First-principles data

ωB97X-D3(BJ) run on saddle point for the gas-phase CrO2Cl2 + HI → CrO2ClI + HCl protonolysis reaction, along the singlet reaction coordinate finished: distance between the H and Cl atoms of the bond being made = 1.75 Å, Mayer bond order of the forming H-Cl bond = 0.27
ωB97X-D3(BJ) run on gas-phase protolysis transition state [RhCl(CO)2···CH3C(O)OH]‡ leading to Rh(CH3C(O)O)(CO)2 + HCl, along the singlet reaction coordinate finished: distance between the H and Cl atoms of the bond being made = 1.33 Å, Mayer bond order of the forming H-Cl bond = 0.83